Simulation summary

compound & space group & case & theory & remark & result \\
\hline
LaW2Si2C & P4/mmm & - & vdW-DF2 & - & electronic DOS in a window of about ±0.2 eV centered on the Fermi energy 0.461 states/eV per atom \\
Mn5FeCo4 & P4/mmm & - & GGA-PBEsol & - & electronic DOS in a window of about ±0.2 eV centered on the Fermi energy 0.943 states/eV per atom; spin polarization P close to the Fermi level 79.99 %; arithmetic mean of the Voigt and Reuss shear moduli 113.2 GPa; isotropic Young's modulus in the Voigt–Reuss–Hill (VRH) scheme 291.9 GPa; stiffness matrix element C11 325.1 GPa; stiffness matrix element C12 183.9 GPa \\
BaPdSe3 & P63/mmc & - & DFT-LDA & - & electronic DOS in a window of about ±0.2 eV centered on the Fermi energy 0.337 states/eV per atom \\
RhCu7 & Fm-3m & +2% biaxial strain in the (001) plane & OFR2 & - & electronic DOS in a window of about ±0.2 eV centered on the Fermi energy 0.449 states/eV per atom \\
Zr3Nb3Ir2 & Pmm2 & +3.38% shear strain between [100] and [001] & DFT-LDA & - & electronic DOS in a window of about ±0.2 eV centered on the Fermi energy 0.847 states/eV per atom \\
Cu3Au-type PdCu3 & - & - & r2SCAN+SOC & - & electronic DOS in a window of about ±0.2 eV centered on the Fermi energy 0.360 states/eV per atom; average Fermi velocity 7.293 10⁵ m/s \\
V2MoSn & Ama2 & - & BEEF-vdW & doubtful: the average over energy may be far from the value at the Fermi level itself, and can even change the other way & electronic DOS in a window of about ±0.2 eV centered on the Fermi energy 0.649 states/eV per atom \\
B11 TiAu & P4/nmm & +1% biaxial strain in the (001) plane & rSCAN & - & electronic DOS in a window of about ±0.2 eV centered on the Fermi energy 0.510 states/eV per atom; average Fermi velocity 4.091 10⁵ m/s; strain energy per atom 1.773 meV per atom; mean in-plane stress σ∥ (positive = tensile) 1.806 GPa \\
VMnAl2 & P4/mmm & +3% biaxial strain in the (001) plane & OFR2 & - & electronic DOS in a window of about ±0.2 eV centered on the Fermi energy 0.585 states/eV per atom; average Fermi velocity 3.325 10⁵ m/s; spin polarization P close to the Fermi level -21.31 %; maximum site-projected spin moment 2.274 μB \\
CaSc2CSn & P4/mmm & - & GGA-PBEsol & - & electronic DOS in a window of about ±0.2 eV centered on the Fermi energy 0.138 states/eV per atom \\
Zr4O2SbS & P-6m2 & on the lattice of Zr4C2SbS & TM & - & electronic DOS in a window of about ±0.2 eV centered on the Fermi energy 0.700 states/eV per atom \\
ScNiBi2 & P4/nmm & - & vdW-DF-cx & - & electronic DOS in a window of about ±0.2 eV centered on the Fermi energy 0.637 states/eV per atom \\
NbW5Mo & Fmm2 & +1.5% biaxial strain in the (001) plane & GGA-PBEsol & - & electronic DOS in a window of about ±0.2 eV centered on the Fermi energy 0.436 states/eV per atom; strain energy per atom 10.70 meV per atom; mean in-plane stress σ∥ (positive = tensile) 7.011 GPa \\
Li3Ga & Fm-3m & - & LAK & - & electronic DOS in a window of about ±0.2 eV centered on the Fermi energy 0.364 states/eV per atom; average Fermi velocity 8.848 10⁵ m/s \\
La4Hf2O & I4/mmm & - & r²SCAN & - & electronic DOS in a window of about ±0.2 eV centered on the Fermi energy 0.963 states/eV per atom \\
Cr6InP & Pm-3 & - & HSE & - & electronic DOS in a window of about ±0.2 eV centered on the Fermi energy 0.410 states/eV per atom; arithmetic mean of the Voigt and Reuss shear moduli 95.90 GPa; isotropic Young's modulus in the Voigt–Reuss–Hill (VRH) scheme 245.5 GPa; stiffness matrix element C11 306.0 GPa; stiffness matrix element C12 126.1 GPa; stiffness matrix element C44 100.1 GPa \\
NbZrCoSi2 & C2/m & - & GGA-PBEsol & - & electronic DOS in a window of about ±0.2 eV centered on the Fermi energy 0.517 states/eV per atom \\
Ti5Ir3Ga2 & P3m1 & - & r²SCAN & - & electronic DOS in a window of about ±0.2 eV centered on the Fermi energy 0.979 states/eV per atom \\
Zr2FeIr2CoAl2 & P-4m2 & on the lattice of Ti2FeIr2CoAl2 & HSE & - & electronic DOS in a window of about ±0.2 eV centered on the Fermi energy 0.102 states/eV per atom; spin polarization P close to the Fermi level 100 %; maximum site-projected spin moment 1.493 μB \\
TcAgF6 & R-3 & - & r²SCAN & - & electronic DOS in a window of about ±0.2 eV centered on the Fermi energy 1.710 states/eV per atom \\
HfTiMo2Si4 & Pmm2 & - & WC & - & electronic DOS in a window of about ±0.2 eV centered on the Fermi energy 0.464 states/eV per atom \\
Ag5Au2 & C2/m & -1% biaxial strain in the (100) plane & r²SCAN & - & electronic DOS in a window of about ±0.2 eV centered on the Fermi energy 0.258 states/eV per atom; strain energy per atom 1.552 meV per atom; mean in-plane stress σ∥ (positive = tensile) -1.276 GPa \\
NiAu5Ga2Bi2 & P3m1 & - & GGA-PBEsol & - & electronic DOS in a window of about ±0.2 eV centered on the Fermi energy 0.400 states/eV per atom \\
Mn2CoFe3 & Cmmm & - & GGA-PBEsol & - & electronic DOS in a window of about ±0.2 eV centered on the Fermi energy 1.516 states/eV per atom; spin polarization P close to the Fermi level 2.43 %; maximum site-projected spin moment 1.046 μB \\
NiV2Se6 & C2/m & on the lattice of NiNb2Se6 & r²SCAN & - & electronic DOS in a window of about ±0.2 eV centered on the Fermi energy 0.237 states/eV per atom \\
TaSn & I4/mmm & - & WC & - & electronic DOS in a window of about ±0.2 eV centered on the Fermi energy 0.784 states/eV per atom; average Fermi velocity 3.937 10⁵ m/s \\
Rh4Ni2Pd3 & Immm & - & r²SCAN & - & electronic DOS in a window of about ±0.2 eV centered on the Fermi energy 0.893 states/eV per atom; spin polarization P close to the Fermi level -27.88 %; maximum site-projected spin moment 1.043 μB \\
Re5Ag3 & Cmm2 & on the lattice of Nb5Ag3 & r2SCAN+SOC & - & electronic DOS in a window of about ±0.2 eV centered on the Fermi energy 0.938 states/eV per atom \\
CdPbSeTe & P4/nmm & on the lattice of CdHgSeTe & HLE17 & - & electronic DOS in a window of about ±0.2 eV centered on the Fermi energy 0.128 states/eV per atom \\
CrB-type ScSi & Cmcm & at 2 GPa & GGA-PBEsol & - & electronic DOS in a window of about ±0.2 eV centered on the Fermi energy 0.516 states/eV per atom; average Fermi velocity 4.318 10⁵ m/s \\
TiPdNi4 & F-43m & - & HSE & - & electronic DOS in a window of about ±0.2 eV centered on the Fermi energy 0.403 states/eV per atom \\
NbSnS2Se2 & P-3m1 & - & vdW-DF-cx & - & electronic DOS in a window of about ±0.2 eV centered on the Fermi energy 0.380 states/eV per atom \\